r2SCAN molecular dynamics run on Si(100)-(2×1), with one H on each dimer atom, then modified (added HCl: 3.4 per nm²), recoil ejection of H from the surface, kick along the outward normal to the H atom, which has 1 H-Si bond to the surface and lies 2.10 Å below the highest atom, 1.18 nm² cell at 0 K, one trajectory after a recoil of 3.711 eV finished: strongest attractive force pulling the hydrogen atom back towards the surface = 2.97 eV/Å, hydrogen height increase Δh at peak force = 0.53 Å, emission angle with respect to the normal at the moment the hydrogen escapes the surface = 34 degrees, kinetic energy of H parallel to the surface at the moment of escape = 0.06 eV, slab KE as H clears the surface = 0.02 eV, largest displacement of any substrate atom when the hydrogen atom breaks free of the surface = 0.10 Å
r2SCAN molecular dynamics run on β-Si3N4(0001) slab with 6.0 F atoms and 6.0 NH groups per nm², recoil ejection of H from the surface, kick 50° from the outward normal at a random open azimuth to the H atom, which has 1 H-N bond to the surface and lies 0.45 Å below the highest atom, 1.50 nm² cell at 0 K, one trajectory after a recoil of 7.674 eV finished: strongest attractive force pulling the hydrogen atom back towards the surface = 5.31 eV/Å, hydrogen height increase Δh at peak force = 0.38 Å, emission angle with respect to the normal at the moment the hydrogen escapes the surface = 52 degrees, kinetic energy of H parallel to the surface at the moment of escape = 0.93 eV, slab KE as H clears the surface = 0.54 eV, largest displacement of any substrate atom when the hydrogen atom breaks free of the surface = 0.24 Å